trimolybdenum silicide (Pm-3n, #223), platinum atom occupying a molybdenum lattice site | RPBE (remark: not checked against measurements) | ΔEf relative to the most stable Pt site (Mo-rich limit set by E_f = 0 for a native defect) 2.66 eV | ΔEf relative to the most stable Pt site (Si-rich limit set by E_f = 0 for a native defect) 0.00 eV | defect formation energy relative to the lowest-energy Pt site, with chemical potentials halfway between their extremes 0.93 eV
Ga-Zn-O in the amorphous phase (Ga:Zn at. ratio 2:1), Ga atom (bonded to 4 O; 3.17 Å from the defect) at an O vacancy (charge +2; the missing O was bonded to 2 Ga and 1 Zn; nearest metals Zn at 2.6 Å, Ga at 2.9 Å, Ga at 3.0 Å, Ga at 3.1 Å and Ga at 3.2 Å) | DFT (r2SCAN) (remark: such values missed their lab check; a learned potential made the glass) | ⁷¹Ga quadrupolar coupling constant C_Q 14.5 MHz | η (EFG) 0.80
Zn + Ge system (two neutral atoms in free space), most stable electronic state found, E = 0 for the dissociated atoms | scalar-relativistic ωB97M-V (remark: not checked against measurements) | interaction energy at a separation of 1.2 Å 39.84 eV | interaction energy at a separation of 1.3 Å 25.46 eV | interaction energy at a separation of 1.4 Å 16.33 eV | interaction energy at a separation of 1.5 Å 10.40 eV | interaction energy at a separation of 1.6 Å 6.492 eV | interaction energy at a separation of 1.8 Å 2.180 eV
D022 Al3Ti(112) with one adsorbed H atom per cell, surface unit cell of area 110 Å² | r2SCAN + Boltzmann transport (remark: this method missed its lab check on pure metals) | fraction of drift momentum lost in surface scattering, 1 - p (0 if specular) 0.787 | one surface's contribution to (ρ − ρ0)d in a thick film, averaged over all current directions 19.87 μΩ cm nm | (ρ − ρ_bulk)·d per surface of a thick film, current parallel to [11-1] 22.77 μΩ cm nm | (ρ − ρ_bulk)·d per surface of a thick film, current parallel to [1-10] 16.97 μΩ cm nm | diffuse surface scattering cross section per defect 10.8 Å² | defect contribution to resistivity times film thickness, relative to the clean surface and normalized to 1 defect/nm² 2.74 μΩ cm nm
gaseous Si(NMe2)2(NEtMe), name: bis(dimethylamido)(ethylmethylamido)silicon | ωB97X-D3(BJ) | Si Hirshfeld charge 0.30 e | q_Hirshfeld per NMe2 ligand -0.09 e | Hirshfeld partial charge on the ethylmethylamino group -0.10 e | Hirshfeld spin population on the Si atom 0.63 | Hirshfeld spin population on each NMe2 ligand 0.14 | Hirshfeld spin population of the ethylmethylamido group 0.12
2×1-reconstructed Si(001), otherwise Cl-terminated, reaction H* + H* → H2(g) (recombinative desorption) at the two atoms of one dimer (Ge-H and Ge-H), surface cell area 2.36 nm² | transition-state theory on RPBE//r2SCAN+rVV10 (remark: r2SCAN+rVV10 missed its lab check on barriers) | log10 of the rate coefficient for crossing the barrier, in s⁻¹, at 400 °C -1.3 | log10 of the rate coefficient for crossing the barrier, in s⁻¹, at 600 °C 2.1 | log10 of the rate coefficient for crossing the barrier, in s⁻¹, at 800 °C 4.3 | log10 of the rate coefficient for crossing the barrier, in s⁻¹, at 1000 °C 5.8
the gas-phase dissociative ionization e⁻ + Et2S2 → CH3CH2SSCH2 + CH3⁺ + 2 e⁻, parent molecule: diethyl disulfide | ωB97M-V//ωB97X-D3(BJ) (remark: not checked against measurements) | thermochemical threshold at 0 K 13.31 eV
layered hexagonal GaN alloyed with Mg and Si (25% and 25% of the cation sublattice, respectively), flat layers imposed, zero external stress, random alloy modelled by one Ga24Mg12Si12N48 SQS | DFT (LDA) (remark: not checked against measurements) | energy relative to the wurtzite-type (B4) structure 377.6 meV per formula unit
BSG oxide with a 4:15 B-to-Si atomic ratio (simulation cell Si30B8O72), reaction Si-O + H2O → Si-OH + H-O of one molecule with one Si-O bond, averaged over 3 representative bonds | r2SCAN+rVV10 (remark: this method missed its lab check on reaction energies; the glass is a bond-switching model) | reaction energy relative to the gas-phase molecule and the pristine glass (negative = exothermic) 0.30 eV
wurtzite gallium nitride, iron atom occupying a gallium lattice site, charge q = 0, 2S = 5 | DFT (PBEsol) | nearest-neighbor Fe–N distance (4 N atoms) 1.96 Å | spring constant along the Fe–N axis for each of the 4 nearest N atoms 7.7 eV/Å²
Sb substituting for one Ti atom at a depth of 4.7 Å in Si-terminated C54 TiSi2(111), a < b < c setting | r2SCAN+rVV10 on rescaled rev-vdW-DF2 geometries (remark: the same calculation in rev-vdW-DF2 missed its lab check on pure metals; the clean surface is partly reconstructed) | substitutional impurity formation energy (μ_Sb set by gaseous SbH3 minus 3/2 H2, μ_Ti by bulk solid Ti) 4.07 eV
gaseous GeBr3I, name: tribromoiodogermane | binary-encounter-Bethe (BEB) theory on Hartree-Fock orbitals with an ωB97M-V threshold (remark: not checked against measurements) | total EI cross section (100 eV) 17.8 Å² | total EI cross section (200 eV) 13.1 Å² | total EI cross section (500 eV) 7.28 Å² | total EI cross section (1000 eV) 4.31 Å²